Simulation summary

With r2SCAN+rVV10, we obtain for the band of the bend of SH bonded to Hf (mixed with the torsion of OH bonded to Si; one mode per cell) at the reacting site after the step O-HfBr3* + H2S → O-HfBr2(SH)* + HBr (earlier: HfBr4 binds at O-H and loses Br as HBr) on α-cristobalite SiO$_2$(101) surface with 4.9 single silanol groups per nm² (computational cell 1.6 nm² in area) (remark: not checked against measurements; the product may have lower forms) an infrared intensity (per cell, field normal to the surface) of 0.3 km/mol.